LAK on r²SCAN geometries predicts that an In atom (bonded to 5 O at 2.09 to 2.18 Å) in amorphous In-Ga oxide (In:Ga = 1:2) (defect-free, quenched sample 1) (remark: such values missed their lab check, which had only other elements; a learned potential made the glass) has a ¹¹⁵In NMR quadrupolar coupling parameter C_Q of 208 MHz.
r2SCAN predicts that oxygen vacancy (V_O) close to the interface between amorphous HfO2 and amorphous InGaZn4O7 (5.1 Å from interface 2 in a-InGaZn4O7, coordinated by 2 Ga and 2 Zn, EF at the a-InGaZn4O7 VBM, chemical potential referenced to O2 molecules) (remark: one site in one model; the defect moves or rebonds away from this site; a lower structure may be missing; not checked against measurements) has a defect formation energy E_f for q = +2 of 0.22 eV.
r2SCAN gives oxygen at the coherent heterophase boundary joining the (111) plane of iridium to the (0001) plane of ruthenium (1 solute per 0.77 nm², 1:1 surface unit cell match, twist angle 0°, Ru strain 0.5% and 0.5%) (remark: not checked against measurements; an idealized interface, with no sites tried inside the Ru; the conductor would break within itself first) an E(solute on Ru fracture surface) − E(substitutional solute in bulk Ir) of -4.96 eV.
r²SCAN+rVV10//rev-vdW-DF2 gives the reaction CH3NC* + O* → CH2NC* + OH* on Mo(110) (remark: not checked against measurements) a ΔE of reaction with adsorbates at infinite separation of 1.14 eV.
rev-vdW-DF2 predicts that C2H4 adsorbed on the Rh(111) surface precovered with 6.0 × 10^14 CH3C/cm² (slab area 1.01 × 10⁻¹⁴ cm² per cell) (remark: this method missed its lab check on clean surfaces) has a binding energy to the surface (negative if bound) of -0.92 eV and a coverage-induced change in adsorption energy from the clean surface (positive if weaker) of 0.34 eV.
LDA gives Er-doped, O-deficient anatase TiO2 (2 Er_Ti + 1 V_O in 16 f.u.) (most favorable arrangement found, cell and ions relaxed, space group Pm, axes referred to ideal anatase, a ≤ b) (remark: not checked against measurements; the anatase cell is probably only metastable; functionals disagree on whether it's polar; the cell is polar, so this may be a frozen ferroelectric's response; includes local shifts around the defects) a polarization P from ionic displacements and formal charges of 2.2 μC cm⁻².
ωB97M-V without VV10//ωB97X-D3(BJ) predicts that gaseous TaCl4(NEtMe) (name: tetrachloro(ethylmethylamido)tantalum) has a dipole moment μ of 4.74 D.
r²SCAN on HSE06 geometries gives an O interstitial in corundum (aluminium oxide) (charge +2, spin 1, about C1 symmetry, nucleus: O with 4 Al at 1.88 to 2.02 Å, 3.48 Å from the atom with the most spin) (remark: a lower, rearranged state exists; the ground state is unsure; in a test radical the isotropic part was over 25% off the all-electron value) a ¹⁷O hyperfine coupling (Axx + Ayy + Azz)/3 of -3.81 MHz and an anisotropic part b of the ¹⁷O hyperfine interaction (A∥ = a_iso + 2b) of -2.61 MHz.
PBEsol + Boltzmann transport predicts that fcc Cu(111) with a flat, clean surface (89 Å² surface cell) (remark: the same calculation in r2SCAN missed its lab check) has a surface diffuseness 1 − p (0 = fully specular) of 0.201, a surface-scattering contribution to the resistivity–thickness product per surface, thick-film limit of 2.32 μΩ cm nm, a non-specularity 1 − p of electron scattering, unrelaxed geometry (0 if specular) of 0.201 and a (ρ_film − ρ0)·t/2 for a thick film with two identical, totally diffuse surfaces of 11.55 μΩ cm nm.
r²SCAN+rVV10 on rescaled r²SCAN geometries gives O in an interstitial position in cubic intermetallic ScAl (Pm-3m) (ground-state configuration, O adjacent to 2 Al and 4 Sc, for H2O reacting to give dissolved O and free H2) (remark: not checked against measurements) a heat of solution without zero-point correction of -2.56 eV and a solution energy with zero-point vibrational energy (ZPVE) evaluated at the r2SCAN level of -2.79 eV.
PW6B95-D3(BJ)//ωB97X-D3(BJ) predicts that the precomplex for the vapor-phase addition of MoOF4 to cyclic OSiH2OSiH2OSiH2OSiH2 forming MoO(OSiH2OSiH2OSiH2OSiH2F)F3 (singlet; second reactant: a molecular model of a siloxane ring of four Si; surface modeled: silica) (remark: not checked against measurements) has a H − H(separated reactants) at 298 K of -60.3 kJ/mol.
r²SCAN+rVV10//rev-vdW-DF2 predicts that CO adspecies on the Si termination of C54 TiSi2(111) (remark: the same calculation in rev-vdW-DF2 missed its lab check) has a binding energy to the surface (negative if bound) of -1.37 eV and an E_form (ref. CH4(g), H2O(g), H2(g)) of 1.70 eV.
r²SCAN-D4//ωB97X-D3(BJ) predicts that the removal of one oxygen atom from an isolated MnO(OH)2 molecule to leave Mn(OH)2 (remark: not checked against measurements; the double hybrid and the other functionals disagree) has a D_0 of 3.97 eV.
PBEsol gives the perovskite polymorph of SrTiO3 ((111) epilayer, in-plane strain ε∥ = +1%, space group P1, pseudocubic a ≤ b ≤ c) (remark: not checked against measurements; functionals disagree on how polar it is; omits the quantum motion that keeps real SrTiO3 non-polar) a mean polar off-centring of titanium along the a axis of 0.075 angstrom, an average Ti polar off-centering along b of 0.065 angstrom and a polar displacement parallel to c averaged over titanium sites of 0.060 angstrom.
r²SCAN+rVV10 predicts that HfCl4 on the bare surface of amorphous InGaZnO4 (adsorbed as the whole molecule, 0.86 per square nanometre) (remark: one small patch, and a learned potential made the glass) has a min. d(Cl–In), adsorbate Cl to surface In of 2.58 angstrom, a min. d(Cl–Ga), adsorbate Cl to surface Ga of 2.58 angstrom, a min. d(Cl–Zn), adsorbate Cl to surface Zn of 2.30 angstrom, a min. d(Hf–O), adsorbate Hf to surface O of 2.00 angstrom and a largest change in Hf-Cl bond length on adsorption of 0.289 angstrom.
transition-state theory on rev-vdW-DF2//r²SCAN+rVV10 gives the etch step (*Si)2(*SiF)GeF + HF(g) → (*Si)2GeF2 + *SiHF (HF breaking the Ge-Si dimer bond; Ge in place of the reacting Si atom) on Si(100)-(2×1):F with one F on each dimer atom (periodic surface cell, 1.18 nm² in area) (remark: r2SCAN+rVV10 missed its lab check on barriers) a log10(rate/s⁻¹) per free site, from the gas at 1 Torr and 25 °C of -14.9, a log10(rate/s⁻¹) per free site, from the gas at 1 Torr and 250 °C of -7.2, a log10(rate/s⁻¹) per free site, from the gas at 1 Torr and 600 °C of -3.0, a log10 of the first-order rate constant in s⁻¹ for reaction of the adsorbed reactant at 25 °C of -10.5, a log10 of the first-order rate constant in s⁻¹ for reaction of the adsorbed reactant at 250 °C of -0.4 and a log10 of the first-order rate constant in s⁻¹ for reaction of the adsorbed reactant at 600 °C of 5.0.
r²SCAN+rVV10 predicts that polar o-Hf0.5Zr0.5O2 with 6.25% of the cations replaced by Ti ((111) film, -3% biaxial strain, one Hf15Zr15Ti2O64 SQS) has a crystal density of 8.370 g/cc and an effective polar vibrational mode frequency of 322 cm^-1.
PBEsol gives gadolinium-doped wurtzite GaN (8.33% of cation sites) (single-domain (0001) epitaxial film, -1% biaxial strain, alloy modeled by one Ga44Gd4N48 SQS) (remark: not checked against measurements) a piezoelectric stress coefficient e33 of 0.85 C/m², a piezoelectric stress coefficient e31 of -0.56 C/m², a piezoelectric stress coefficient e15 of -0.36 C/m² and an effective piezoelectric stress coefficient e31,f of a clamped film of -0.83 C/m².
HSE06 gives monoclinic (P21/c) ZrO2 with Sr on 9.38% of the cation sites and compensating vacancies on 4.69% of the O sites (stress-free, one quasi-random Zr29Sr3O61 cell) (remark: not checked against measurements) a smallest pseudocubic lattice constant of 5.200 angstrom, a median of the three pseudocubic lattice parameters of 5.214 angstrom and a max(apc, bpc, cpc) of 5.360 angstrom.
transition-state theory on r²SCAN+rVV10 gives the reaction Si-CH3 + HBr → Si-Br + CH4 of one molecule with one Si-CH3 bond in OSG (SiCOH) with two methyl groups per three Si atoms (modeled as Si27C18O45H54) (scissile bond of 1.85 Å chosen to give a low-energy transition structure, attacked Si center bearing 3 O and 1 C, departing C bearing 3 H and 1 Si, angled 110°, 111° and 112° from that bond) (remark: not checked against measurements; the glass is a bond-switching model; no tunnelling or back reaction) a pre-exponential factor including the ZPE term at 900 °C (log10 of the value in s⁻¹) of 12.4.
r2SCAN predicts that B trapped at a vacancy in Al (Fm-3m) (B next to 5 Al, including the vacancy's formation, B taken from α-rhombohedral B) (remark: not checked against measurements) has a heat of solution without zero-point correction of 2.12 eV.
r²SCAN+rVV10 gives a surface Ru atom (bonded to 9 Ru, and to Zr of the adsorbate; 0.1 Å below the adsorbate-free surface's top heavy atom) beside intact adsorbed ZrCl4 on uncovered (0001) face of ruthenium (areal coverage of 0.99 per square nanometer) a shortest Ru–Ru bond length of 2.53 angstrom, a d_max(Ru–Ru) of 2.73 angstrom and a d(Ru–Zr_ads) of 2.36 angstrom.
r2SCAN gives Mg on Si's site next to interstitial C in 4H-SiC (P63mc) (4H polytype, charge 0, C1 symmetry, local vibrational mode: the 2nd highest of 2, an asymmetric Si-C-Si stretch, in a phonon gap) (remark: the structure may be metastable in r2SCAN) a mode kinetic energy fraction on the defect C of 0.47, a kinetic energy distribution (KED) fraction for one silicon atom 1.88 Å from the defect's carbon of 0.14, a kinetic energy distribution (KED) fraction for one silicon atom 1.89 Å from the defect's carbon of 0.09 and an angle between the c axis and the displacement of the defect C atom of 33 deg.
PBEsol predicts that polar orthorhombic (Pca21) ZrO2 with Ge on 6.25% of the cation sites ((111) film at +1% biaxial strain, one quasi-random Zr30Ge2O64 cell, uniform polarization reversal with oxygen crossing the cation planes, through Pbcm) (remark: not checked against measurements) has a polarization switching barrier of 164.5 meV per formula unit, an energy of the polarization-reversed state with respect to the starting state, for a fixed dopant arrangement of 5.5 meV per formula unit and a half the switched polarization along c of 77.8 μC cm⁻².
r2SCAN predicts that wz-AlN with La on 25% of all cation sites, added plane by plane to adjacent (0001) layers (Al36La12N48 supercell, cell shape and volume relaxed to zero stress) (remark: not checked against measurements) has a cell length a of 3.269 angstrom and a unit-cell dimension along the c axis of 5.481 angstrom.
r²SCAN on HSE06 geometries gives N on the O site complexed with a missing O atom in cassiterite (stannic oxide) (charge +2, spin 1/2, about C2v symmetry, nucleus: Sn with 5 O at 2.03 to 2.06 Å and 1 N at 2.25 Å, 2.25 Å from the atom with the most spin) a spin-up minus spin-down electron count in the atom's Voronoi cell of -0.005 electrons.
HSE06 gives As on the Y site in yttrium aluminum garnet (Y3Al5O12) (each chemical potential set to the energy per atom of the pure element) (remark: a hybrid suits this metal reservoir poorly; not checked against measurements) a formation energy for EF in the middle of the band gap of 8.55 eV, a thermodynamically stable charge state at EF = E_VBM + Eg/2 of 0.00 e, an E_f(q = +2, EF = E_VBM) of 5.34 eV and an E_f(q = 0, EF = E_VBM) of 8.55 eV.
optB88-vdW//rev-vdW-DF2 predicts that surface decomposition of SiH2F* to SiH2* + F* on the Si termination of Mo3Si(110) (remark: the same calculation in rev-vdW-DF2 missed its lab check) has a reaction barrier measured from the adsorbed reactant of 0.40 eV.
r2SCAN gives Ta (Im-3m) (in tension along [210], other stresses relaxed) a volume strain εV in tension at ε = 15% of 4.7 %, a volume strain εV in tension at ε = 17.5% of 5.3 %, a volume strain εV in tension at ε = 18.8% of 5.5 % and a volume strain εV in tension at ε = 20% of 5.4 %.
B2GP-PLYP-D3(BJ)//ωB97X-D3(BJ) gives the gas-phase dissociation WCl5(OiPr) → WCl4(OiPr) + Cl (remark: not checked against measurements) a D_0 of 2.51 eV.
r2SCAN gives an O atom (bonded to 1 In and 2 Ga; 3.97 Å from the defect) at interstitial H (charge -1; as H on metal; nearest metals In at 1.9 Å, In at 1.9 Å, Ga at 2.5 Å, Ga at 2.6 Å and In at 3.2 Å) in amorphous In-Ga oxide (In:Ga = 2:1) (remark: not checked against measurements; a learned potential made the glass; usually not the lowest form at this charge; includes a lasting rearrangement of the glass; without the cell's charged background, about 0.2 eV higher per unit of positive charge; with the core hole its sign may differ) a ΔEB(O 1s, initial state) with respect to the pristine-film O average of 0.71 eV and an initial-state chemical shift of the O 1s XPS binding energy from the same atom's defect-free value of 0.16 eV.
PBE0-D3(BJ)//ωB97X-D3(BJ) gives the electron-induced fragmentation of a free ZnCl(NiPr2) molecule into ZnCl + NiPr2⁺ + 2e⁻ with the ion in a rearranged structure (remark: not checked against measurements) a 0 K thermochemical limit for the reaction of 8.04 eV.